Calculated properties

## monoclinic Bi₂Ga₄S₉ (P2₁/m, #11), (201) facet
r²SCAN+rVV10 results
remark: perhaps lowered by a distortion
surface energy σ: 0.42 J/m^2

## triclinic Ca₃Fe₄O₂₄V₆ (P-1, #2), (021) facet
r²SCAN+U results
surface energy σ: 0.59 J/m^2

## TiV2O4 (Fd-3m), (100) surface
r²SCAN+U+rVV10 results
surface energy σ: 2.03 J/m^2

## Hg4CdSe5 (I-4m2), (100) surface
DFT (r2SCAN) results
surface energy σ: 0.23 J/m^2

## rhombohedral As₂Ba₃Pd (R-3m, #166), (10-11) facet
DFT (r2SCAN) results
surface energy σ: 0.62 J/m^2

## orthorhombic CTa₂Ti (Cmmm, #65), (110) facet
r²SCAN+rVV10 results
surface energy σ: 3.00 J/m^2

## hexagonal OsRe (P-6m2, #187), (0001) facet
DFT (r2SCAN) results
surface energy σ: 3.00 J/m^2

## triclinic Bi₃Ni₄O₁₂Sc (P1, #1), (001) facet
r²SCAN+U+rVV10 results
remark: may be polar
surface energy σ: 1.18 J/m^2

## rhombohedral NaNdO₂ (R-3m, #166), (0001) facet
DFT (r2SCAN) results
surface energy σ: 0.71 J/m^2

## hexagonal FeSc₆Te₂ (P-62m, #189), (11-20) facet
DFT (r2SCAN) results
surface energy σ: 0.95 J/m^2

## cubic AsSc₃Te₃ (I4₁32, #214), (100) facet
DFT (r2SCAN) results
surface energy σ: 0.44 J/m^2

## orthorhombic BaIn₂ (Imma, #74), (011) facet
DFT (r2SCAN) results
surface energy σ: 0.48 J/m^2

## hexagonal AgAl₂CuO₄ (P-6m2, #187), (11-20) facet
r²SCAN+rVV10 results
surface energy σ: 1.68 J/m^2

## triclinic BBi₁₅O₂₄ (P1, #1), (10-1) facet
DFT (r2SCAN) results
surface energy σ: 0.20 J/m^2

## hexagonal BaIn₂Pd₃ (P6/mmm, #191), (20-21) facet
DFT (r2SCAN) results
surface energy σ: 0.94 J/m^2

## monoclinic C₆F₆N₄O₂ (P2₁/c, #14), (11-1) facet
r²SCAN+rVV10 results
surface energy σ: 0.12 J/m^2

## Fe2NiGa (F-43m), (331) surface
DFT (r2SCAN) results
surface energy σ: 2.09 J/m^2

## monoclinic Au₄CdGe₂S₇ (Cc, #9), (100) facet
DFT (r2SCAN) results
surface energy σ: 0.19 J/m^2

## monoclinic Ag₂HgS₃SeSn (Cm, #8), (001) facet
r²SCAN+rVV10 results
remark: may be polar
surface energy σ: 0.96 J/m^2

## ThSc3As4 (Cmmm), (010) surface
r²SCAN+rVV10 results
surface energy σ: 0.94 J/m^2

## hexagonal Sn₄Zr₅ (P6₃/mcm, #193), (10-10) facet
DFT (r2SCAN) results
surface energy σ: 1.42 J/m^2

## orthorhombic In₂N₄SnZn (Pmn2₁, #31), (110) facet
DFT (r2SCAN) results
surface energy σ: 1.37 J/m^2

## monoclinic NaSi (C2/c, #15), (201) facet
r²SCAN+rVV10 results
surface energy σ: 0.43 J/m^2

## HoIn (Pm-3m), (221) surface
DFT-PBEsol results
surface energy σ: 1.15 J/m^2

## orthorhombic DyNiSn (Pnma, #62), (201) facet, nonmagnetic calculation
DFT (r2SCAN) results
surface energy σ: 1.31 J/m^2

## orthorhombic AgAlSTe (I2₁2₁2₁, #24), (101) facet
DFT (r2SCAN) results
surface energy σ: 0.30 J/m^2

## orthorhombic B₂NbW (Amm2, #38), (001) facet
DFT (r2SCAN) results
surface energy σ: 3.02 J/m^2

## rhombohedral HfSi₆Te₈ (R-3, #148), (0001) facet
r²SCAN+rVV10 results
surface energy σ: 0.15 J/m^2

## BeGeAsP (Cc), (021) surface
r²SCAN+rVV10 results
remark: may be polar
surface energy σ: 1.29 J/m^2

## Pr2ErSi2 (P4/mbm), (211) surface
DFT (r2SCAN) results
surface energy σ: 1.18 J/m^2

## PaSc3Ru3 (I4mm), (001) surface
DFT (r2SCAN) results
surface energy σ: 0.81 J/m^2

## tetragonal BeO₇Si₂Sr₂ (P-42₁m, #113), (100) facet
DFT (r2SCAN) results
surface energy σ: 1.20 J/m^2